Calculated properties

clean Cu(111), HfCl4 adsorbed on a full inhibitor layer of pyridine (bound by pyridine → C5H4N* + ½ H2; 4.7 per nm²), less one molecule per cell,, supercell area of 1.48 nm² by transition-state theory on optB88-vdW//r²SCAN+rVV10 (remark: not checked against measurements; it binds more strongly between the inhibitors; rates may be too high at low temperature; with estimated vibrations) => log10(k_des/s⁻¹) for molecular desorption at 150 °C 7.7, log10(k_des/s⁻¹) for molecular desorption at 250 °C 9.4, log10(k_des/s⁻¹) for molecular desorption at 350 °C 10.6
bare TiN(100), bis(ethylcyclopentadienyl)ruthenium adsorbed on a full inhibitor layer of methanesulfonic acid (bound by MeSO3H → CH3SO3* + ½ H2; 5.6 per nm²), 1.78 nm² cell by transition-state theory on r²SCAN+rVV10 (remark: not checked against measurements; with estimated vibrations) => molecular desorption activation energy from the local Arrhenius slope at 250 °C 0.56 eV, log10 of the pre-exponential factor for molecular desorption in s⁻¹ at 250 °C 18.2, log10(k_des/s⁻¹) for molecular desorption at 150 °C 11.5, log10(k_des/s⁻¹) for molecular desorption at 250 °C 12.8
bare Ru(0001) versus hydroxylated wurtzite ZnO(0001), with 5.6 bridging OH per nm², initial uptake of bis(ethylcyclopentadienyl)ruthenium with no inhibitor, precursor at 10 Pa by transition-state theory on rev-vdW-DF2//r²SCAN+rVV10 (no better than guessing on published processes) (remark: this method missed its lab check on sticking probabilities; first steps on ideal surfaces, not a film's selectivity; this approach missed its lab check on selectivity; uptake on Ru(0001) may be too high; uptake on ZnO may be too high) => log10 of the ratio of the uptake rate on Ru(0001) to that on ZnO at 150 °C 14.5
a-SiO2 with a surface OH coverage of 4.1 per nm², reaction O-[C10H23Si]* + Ru(EtCp)2 → O-Ru(EtCp)* + [C10H23Si]EtCp (Ru(EtCp)2 = bis(ethylcyclopentadienyl)ruthenium) at a full inhibitor layer of (dimethylamino)dimethyl(octyl)silane (bound by SiMe2(nOct)(NMe2) + H* → SiC10H23* + C2H7N; 2.8 per nm²), less one molecule per cell,, 1.45 nm² slab cell, gas phase at 10 Pa by transition-state theory on HSE06-D3(BJ)//r²SCAN+rVV10 (remark: not checked against measurements; from a constrained structure, not a true saddle; one patch of a glass that a learned potential made; the reference layer relaxed to a lower form; the slab has a lower form; with estimated vibrations) => log10(k/s⁻¹) from the adsorbed state at 250 °C -45.5
clean W(110), dimethylbis(methylcyclopentadienyl)hafnium adsorbed on a full inhibitor layer of butanethiol (bound by BuSH → C4H9S* + ½ H2; 6.1 per nm²), less one molecule per cell,, supercell area of 1.48 nm² by optB88-vdW//r²SCAN+rVV10 (remark: not checked against measurements; the reference layer relaxed to a lower form) => energy change on adsorption of the intact molecule (negative if bound) -0.91 eV
bare Co(0001), reaction [C4H9O3P]H* + Hf(NMe2)4 → [C4H9O3P]Hf(NMe2)3* + HNMe2 (Hf(NMe2)4 = tetrakis(dimethylamido)hafnium) at a full inhibitor layer of butylphosphonic acid (bound by BuPO3H2 → PC4H10O3* + ½ H2; 5.4 per nm²), 1.47 nm² cell by rev-vdW-DF2//r²SCAN+rVV10 (remark: not checked against measurements; a structure isn't fully relaxed; from a constrained structure, not a true saddle) => apparent activation energy relative to the separated reactants 4.39 eV, activation barrier relative to the adsorbed state 4.90 eV
Cu2O(100) with 5.6 bridging OH per nm² (a model of copper's native oxide), carrying the product of Ru(C6H6)(chd) → C12H13Ru* + H* (by C-H scission, and then H2O leaves to the gas, taking the surface's OH with it), reaction Ru(chd)(C6H5)* + H2 → RuH(C6H5)(chd·H)*, 1.43 nm² slab cell, gas phase at 10 Pa by transition-state theory on HSE06-D3(BJ)//r²SCAN+rVV10 (remark: not checked against measurements; a barrierless path may exist; a lower path may exist; the precursor's own reaction is doubtful; the product can fall back, so it assumes a further step that takes 1 s; with estimated vibrations) => lg(r_net / s⁻¹) per site, competing pathways excluded, T = 150 °C -16.7, lg(r_net / s⁻¹) per site, competing pathways excluded, T = 250 °C -12.7, lg(r_net / s⁻¹) per site, competing pathways excluded, T = 350 °C -10.1, lg(r_net / s⁻¹) per site, competing pathways excluded, T = 450 °C -8.4
amorphous MoO3, OH coverage 4.1 nm⁻² (native MoOx model), reaction [C2H5O]* + Ru(tmm)(CO)3 → [C2H5O]Ru(tmm)(CO)2* + CO (Ru(tmm)(CO)3 = tricarbonyl(trimethylenemethane)ruthenium) at a full inhibitor layer of ethanol (bound by EtOH + OH* → C2H5O* + H2O; 3.4 per nm²), less one molecule per cell,, supercell area of 1.46 nm² by HSE06-D3(BJ)//r²SCAN+rVV10 (remark: not checked against measurements; one patch of a glass that a learned potential made) => adsorbed-product state energy with respect to the isolated reactants 1.08 eV, energy of the separated products relative to the separated reactants 1.30 eV
disordered RuO2 layer on Ru(0001), with 3.8 OH per nm² (a model of ruthenium's native oxide), reaction O-H* + HfCp2Cl2 → O-Hf(C5H5)2Cl* + HCl (HfCp2Cl2 = dichlorobis(cyclopentadienyl)hafnium), 1.57 nm² cell, gas at 10 Pa by transition-state theory on rev-vdW-DF2//r²SCAN+rVV10 (remark: this method missed its lab check on sticking probabilities; a lower path may exist; includes a rearrangement of the surface; its electronic state is in doubt; one patch of a glass that a learned potential made) => Arrhenius Ea of the reaction from the adsorbed state at 250 °C 0.57 eV, log10(k/s⁻¹) from the adsorbed state at 250 °C 7.6
a-HfO2 with a surface OH coverage of 6.7 per nm², acetone adsorbed, supercell area of 1.19 nm² by r²SCAN+rVV10 (remark: not checked against measurements; one patch of a glass that a learned potential made) => energy change on adsorption of the intact molecule (negative if bound) -1.06 eV
clean Rh(111), bis(ethylcyclopentadienyl)ruthenium adsorbed on a full inhibitor layer of aniline (bound by aniline → C6H6N* + ½ H2; 3.0 per nm²), less one molecule per cell,, supercell area of 0.99 nm² by r²SCAN+rVV10 (remark: not checked against measurements; r2SCAN+rVV10's magnetism here may be an artefact) => energy change on adsorption of the intact molecule (negative if bound) -1.17 eV
clean TiC (100) facet, reaction C4H9S* → C4H8 + SH* at a full inhibitor layer of butanethiol (bound by BuSH → C4H9S* + H*; 2.5 per nm²), supercell area of 1.21 nm² by transition-state theory on r²SCAN+rVV10 (remark: this method missed its lab check on layers' densities and losses) => Ea(forward, 250 °C) in the Arrhenius rate law 1.35 eV, log10(A/s⁻¹) for the forward reaction at 250 °C 14.5, log10(kf/s⁻¹) at 250 °C 1.5, log10 of the pre-exponential factor for product desorption in s⁻¹ at 250 °C 15.7